Computed values

Q: What does harmonic transition-state theory on rev-vdW-DF2 give for Al(CH₃)ClF dissociation into AlClF and CH₃ on the Al-terminated (110) surface of γ-TiAl (remark: this method missed its lab check on barriers)?
A: The log10 of the forward rate constant in s⁻¹ at 200 °C is 6.5, the log10 of the forward rate constant in s⁻¹ at 300 °C is 7.6, the log10 of the forward rate constant in s⁻¹ at 400 °C is 8.4, the 300 °C reverse rate constant per site at unit coverages, log10(k/s⁻¹) is 10.4 and the log10 of the reactive uptake coefficient per gas-surface collision at T = 300 °C is 0.0.

Q: What does harmonic transition-state theory on RPBE//rev-vdW-DF2 give for Me-amd ligand loss from AlH(Me-amd)* to give AlH* and Me-amd* on IrAl(110) with Al/Ir termination (Me-amd: N,N'-dimethylacetamidinate) (remark: a bond is so stretched that an adsorbate may be little more than its pieces)?
A: The log10 of the forward rate constant in s⁻¹ at 200 °C is -10.8, the log10 of the forward rate constant in s⁻¹ at 300 °C is -7.3 and the log10 of the forward rate constant in s⁻¹ at 400 °C is -4.8.

Task: estimate the harmonic transition-state theory on optB88-vdW//rev-vdW-DF2 result for the reaction cyclo[CH2CH2CHCHCH2CHCHCH]* → cyclo[CCH2CH2CHCHCH2CHCH]* + H* on Rh(211) (remark: the same calculation in rev-vdW-DF2 missed its lab check on barriers).
Answer: log10 of the forward rate constant in s⁻¹ at 200 °C 8.9, log10 of the forward rate constant in s⁻¹ at 300 °C 9.6, log10 of the forward rate constant in s⁻¹ at 400 °C 10.1 and 300 °C reverse rate constant per site at unit coverages, log10(k/s⁻¹) 7.0

Q: What does harmonic transition-state theory on r2SCAN+rVV10//rev-vdW-DF2 give for the reaction MoO(OH)Cl2* → MoO2Cl2* + H* on Mo(321) (remark: the same calculation in rev-vdW-DF2 missed its lab check on barriers)?
A: The log10 of the forward rate constant in s⁻¹ at 200 °C is 5.4, the log10 of the forward rate constant in s⁻¹ at 300 °C is 6.7, the log10 of the forward rate constant in s⁻¹ at 400 °C is 7.6 and the 300 °C reverse rate constant per site at unit coverages, log10(k/s⁻¹) is -1.5.

Task: estimate the harmonic transition-state theory on RPBE//rev-vdW-DF2 result for cleavage of iodine from surface-bound SiI₃OCH(CH₃)₂, with SiI₂OCH(CH₃)₂ and I both staying adsorbed, on C54-TiSi₂(111) terminated by silicon (remark: the reactant is unbound in this method, so this means little).
Answer: log10 of the forward rate constant in s⁻¹ at 200 °C 8.8, log10 of the forward rate constant in s⁻¹ at 300 °C 9.5 and log10 of the forward rate constant in s⁻¹ at 400 °C 9.9

Q: What does harmonic transition-state theory on RPBE//rev-vdW-DF2 give for the reaction Mo(N(CH3)2)2(NH)* → Mo(HN(CH3)2)(N(CH3)2)N* on Mo/N-terminated β-Mo2N(001)?
A: The log10 of the forward rate constant in s⁻¹ at 200 °C is 5.8, the log10 of the forward rate constant in s⁻¹ at 300 °C is 7.4, the log10 of the forward rate constant in s⁻¹ at 400 °C is 8.5 and the base-10 logarithm of the reverse reaction rate constant in s⁻¹ at 300 °C is 6.9.

Task: estimate the harmonic transition-state theory on rev-vdW-DF2 result for the reaction Ir(EtCp)* → Ir* + (EtCp)* on Ir(211) (remark: this method missed its lab check on barriers; the saddle has no imaginary mode on a rigid slab; the barrier may be too low, as DFT didn't follow the whole path; a much lower path may exist).
Answer: log10 of the forward rate constant in s⁻¹ at 200 °C -1.0, log10 of the forward rate constant in s⁻¹ at 300 °C 1.5, log10 of the forward rate constant in s⁻¹ at 400 °C 3.3 and 300 °C reverse rate constant per site at unit coverages, log10(k/s⁻¹) 1.8

Task: estimate the harmonic transition-state theory on optB88-vdW//rev-vdW-DF2 result for the reaction RuO(CH2CHCHCH2)* → Ru(CH2CHCHCH2)* + O* on Ru(10-15) (remark: the same calculation in rev-vdW-DF2 missed its lab check on barriers; a bond is so stretched that an adsorbate may be little more than its pieces).
Answer: log10 of the forward rate constant in s⁻¹ at 200 °C 10.1, log10 of the forward rate constant in s⁻¹ at 300 °C 10.5 and log10 of the forward rate constant in s⁻¹ at 400 °C 10.8

Task: estimate the harmonic transition-state theory on optB88-vdW//rev-vdW-DF2 result for CH₂OH* → CHOH* + H* on Pt(111) (remark: the same calculation in rev-vdW-DF2 missed its lab check on barriers).
Answer: log10 of the forward rate constant in s⁻¹ at 200 °C 7.3, log10 of the forward rate constant in s⁻¹ at 300 °C 8.2, log10 of the forward rate constant in s⁻¹ at 400 °C 8.8 and 300 °C reverse rate constant per site at unit coverages, log10(k/s⁻¹) 6.5

Q: What does harmonic transition-state theory on r2SCAN+rVV10//rev-vdW-DF2 give for the elementary step SiBrN(CH₃)₂(ad) → N(CH₃)₂(ad) + SiBr(ad) on TiSi(210) terminated by Si atoms (axis order b < c < a) (remark: the same calculation in rev-vdW-DF2 missed its lab check on barriers)?
A: The log10 of the forward rate constant in s⁻¹ at 200 °C is 2.7, the log10 of the forward rate constant in s⁻¹ at 300 °C is 4.7, the log10 of the forward rate constant in s⁻¹ at 400 °C is 6.0 and the 300 °C reverse rate constant per site at unit coverages, log10(k/s⁻¹) is 9.7.

Task: estimate the harmonic transition-state theory on r2SCAN+rVV10//rev-vdW-DF2 result for CH₃C(C)C* → CH₂C(C)C* + H* on Ni(111) (remark: the same calculation in rev-vdW-DF2 missed its lab check on barriers).
Answer: log10 of the forward rate constant in s⁻¹ at 200 °C -0.8, log10 of the forward rate constant in s⁻¹ at 300 °C 1.5, log10 of the forward rate constant in s⁻¹ at 400 °C 3.2 and 300 °C reverse rate constant per site at unit coverages, log10(k/s⁻¹) 7.4

Task: estimate the harmonic transition-state theory on optB88-vdW//rev-vdW-DF2 result for the step in which adsorbed CH₃NC(CH₃)NCH₂ and adsorbed O react to give adsorbed CH₃NC(CH₃)NCH and adsorbed OH on Co(0001) (remark: the same calculation in rev-vdW-DF2 missed its lab check on barriers).
Answer: log10 of the forward rate constant in s⁻¹ at 200 °C, per site at unit coverages 3.0, log10 of the forward rate constant in s⁻¹ at 300 °C, per site at unit coverages 4.8, log10 of the forward rate constant in s⁻¹ at 400 °C, per site at unit coverages 6.0 and 300 °C reverse rate constant per site at unit coverages, log10(k/s⁻¹) 5.6